Computed values

crystal; symmetry; system; method; strain-induced change in total energy [meV/atom]; average in-plane normal stress (+ tensile, − compressive) [GPa]
NbCs₂I₆; Fm3̄m, cubic; (110) in-plane biaxial strain of +2.4%; GGA-PBEsol; 3.259; 0.506
InSiTe₃; P3̄1m, trigonal; biaxially strained by +1% in the (0001) plane, cell otherwise fixed; r2SCAN+D3(BJ); 2.034; 1.036